Calculated properties

Formula; Symmetry; Case; measured; Functional; Remark; Result
PbCl2-type zirconium diantimonide; -; -; -; DFT-r2SCAN; -; "density 7.63 g/cc; energy relative to competing phases 7 meV atom⁻¹; E_coh per atom 4.22 eV per atom; DOS at the Fermi level 0.18 per eV per atom"
MgZn7O8; P3m1, #156; -; -; DFT-r2SCAN; -; calculated band gap 1.54 eV
BaMo6Te3S3; P-6, #174; -; -; r2SCAN+rVV10; -; "shear modulus 29 GPa; Young's modulus 73 GPa"
RhSbSe; P213, #198; -; density 8.56 g/cm³ (pyrite type, 298 K, ordered, X-ray density); r2SCAN+rVV10; -; "density 8.46 g/cc; energy relative to competing phases -133 meV atom⁻¹; E_coh per atom 4.42 eV per atom"
Cu4Te3Se(011) slab; Pmn21, #31; -; -; DFT-r2SCAN; -; specific surface energy 0.24 J/m^2
Th6Mn23-type Lu6Fe23; Fm-3m; -; -; r2SCAN+rVV10; -; "elongation of the Wulff shape 1; flatness of the equilibrium crystal shape 1; mean surface energy of the equilibrium morphology 2.164 J/m^2; ΔEf (5 nm particle) 0.172 eV per atom; equilibrium crystal shape (ECS) sphericity Ψ 0.95"
SrAu2GeSe4(001) slab; I222, #23; -; -; r2SCAN+rVV10; -; "electron affinity (semilocal DFT) 4.73 eV; ionisation energy I at the semilocal level 5.44 eV"
potassium pentafluorotellurate(010) slab; Pbcm, #57; -; -; r2SCAN+rVV10; -; ionization potential 7.87 eV
MnCo2(01-12) slab; P-3m1, #164; -; -; DFT-r2SCAN; -; workfunction 4.17 eV
CsCl-type CuBe; -; -; -; DFT-r2SCAN; -; "r.m.s. velocity on the Fermi surface 12.16 10⁵ m/s; ħω_p,a 9.73 eV; plasma frequency for light polarized along b 9.73 eV; plasma frequency along the c axis 9.73 eV"
Ti6Ga2P; P-62m, #189; -; -; DFT-r2SCAN; -; B0 139 GPa
Fe8Ni; C2/m; (010) surface; -; DFT-r2SCAN; -; specific surface energy 2.52 J/m^2
L12 Ni3Pt(110) slab; -; -; -; DFT-r2SCAN; -; workfunction 4.58 eV
Rb2Sn2(NH3); P21/c, #14; -; -; r2SCAN+rVV10; -; B0 15 GPa
Mn2Fe3Al4; C2/m, #12; -; -; DFT-r2SCAN; the magnetic order is undecided; "maximum local moment m_max 3.35 μB; magnetization 0.92 T; absolute value of the spin polarization at EF 1 %; min(E_non-FM) − EFM -40 meV per magnetic atom"
Ni4Au2Si7(20-1) slab; C2/m, #12; no spin; -; DFT-r2SCAN; -; workfunction 4.94 eV
Tl3AsSe3; R3m; -; band gap 1.3 eV; G0W0 with spin-orbit coupling; -; calculated band gap 1.26 eV
AcMg3Zn2; P6/mmm, #191; -; -; DFT-r2SCAN; -; "shear modulus 23 GPa; Young's modulus 60 GPa"
BaCa6O(PO4)4; R-3m, #166; -; -; DFT-r2SCAN; -; "density 3.54 g/cc; energy relative to competing phases -22 meV atom⁻¹; E_coh per atom 5.88 eV per atom"
TiV5C4(101) slab; C2/m, #12; -; -; DFT-PBEsol; -; workfunction 4.58 eV
K2NiF4-type barium orthoplumbate(101) slab; -; -; -; r2SCAN+rVV10; -; specific surface energy 1.02 J/m^2
Sc2Rh5Sn; Pbam; -; -; DFT-r2SCAN; -; "spin polarization of the current (negative for minority spin) 0.00 %; lowest intraband plasma frequency over all polarization directions 2.72 eV; free-carrier plasma frequency along the direction where it is highest 3.10 eV; product of bulk resistivity and electron mean free path 16.8 10⁻¹⁶ Ω m²; resistivity times electron mean free path along the axis where the product is smallest 14.9 10⁻¹⁶ Ω m²; worst-axis ρλ product 20.4 10⁻¹⁶ Ω m²"
PZT 50/50; I4mm, #107; -; -; r2SCANh; -; calculated band gap 3.36 eV
NaCdSbS3; C2/c, #15; V_S (q = 0) defect, S-rich; -; r2SCAN+rVV10; -; ΔEf 2.04 eV
orthorhombic perovskite lanthanum gallate(001) slab; -; -; -; r2SCAN+rVV10; -; specific surface energy 1.61 J/m^2
Na3AgSn2O6; C2/m, #12; ion: O, by: vacancy, directions: 3; -; a learned potential (on structures that it relaxed and DFT didn't); -; O vacancy migration barrier for 3D diffusion (machine-learning potential) 2.44 eV
Cu2GaTe3; Cc; -; -; DFT-r2SCAN; -; atomic volume 26.4 Å³/atom
Ag2HgSnSe3S; Cm, #8; -; -; r2SCAN+rVV10; -; calculated band gap 0.12 eV
Zn16Be16Te31Se(010) slab; Imm2, #44; -; -; DFT-r2SCAN; -; specific surface energy 0.36 J/m^2
Al2Sn2O7; C2/c, #15; -; -; DD-r2SCANH with spin-orbit coupling; -; DD-r²SCANH direct–fundamental gap difference Eg,dir − Eg 0.00 eV
Ti2ZnC; P63/mmc; -; -; DFT (LDA); -; B0 143 GPa
Ti2Ta3W(01-1) slab; P-1, #2; -; -; DFT-r2SCAN; on (01−1), with the saddle 0.68 eV below the gas; Ea(H2O(g) dissociative adsorption, r2SCAN) 0.00 eV